At the hybrid DFT (HSE06) level, an O vacancy with added H near the interface of Al2O3 on GaN(0001) (0.8 Å deep in a-Al<sub>2</sub>O<sub>3</sub> on Ga-face GaN (0001), interface 1) (remark: one site in one model; a lower structure may be missing; includes a wider rearrangement of the stack; not checked against measurements) shows a binding energy (positive if bound) relative to interstitial H 5.1 Å into the amorphous Al2O3 (Fermi level at mid-gap of GaN) of -0.55 eV.